Compound, Space group, System, Theory, Average electron effective mass [mₑ]
rhombohedral Sc2O3, "R-3c, No. 167", at 6 GPa, DFT-r2SCAN, 1.69